DFT-PBE gives CdPbSe2 in No. 115 a cell volume per atom of 35 Å³ per atom.